First-principles data

| crystal | space group | system | functional | remark | result |
|---|---|---|---|---|---|
| K3SbTe3 | P213 | - | r²SCAN and r²SCAN+rVV10 | - | highest infrared-active longitudinal optical mode frequency 177 cm^-1 |
| rock-salt lanthanum phosphide | Fm-3m, #225 | positive charge carriers (holes) | r²SCAN + SOC | The undoped crystal's own electrons and holes change the coefficient by 10 μV/K or more up to 10¹⁹ per cm³ at 300 K, up to 10²⁰ at 600 K and up to 10²⁰ at 900 K, and the second set's often at heavier doping and lower temperature too. Those values, of which some even have their sign reversed, hang on the gap, and on giving electrons and holes the same relaxation time. r2SCAN usually makes a gap too narrow. HSE06 gives these bands a gap of 0.07 eV | (S²σ/τ)_max at T = 300 K 25 ×10¹⁰ W/(m K² s); (S²σ/τ)_max at T = 600 K 83 ×10¹⁰ W/(m K² s); (S²σ/τ)_max at T = 900 K 140 ×10¹⁰ W/(m K² s) |
| Sr3Al4O9 | P-1, #2 | n-type carriers | HSE06 + SOC | - | Seebeck coefficient at 900 K and a carrier concentration of 1e+18 cm⁻³ -528 μV/K; Seebeck coefficient at 900 K and a carrier concentration of 1e+19 cm⁻³ -331 μV/K; Seebeck coefficient at 900 K and a carrier concentration of 1e+20 cm⁻³ -151 μV/K |
| BaSrLaWO6 | P-1 | - | r²SCAN+U | - | Ba-projected mean phonon frequency 101 cm^-1; Sr-projected mean phonon frequency 111 cm^-1; La-projected mean phonon frequency 146 cm^-1; W-projected mean phonon frequency 178 cm^-1; O-projected mean phonon frequency 359 cm^-1 |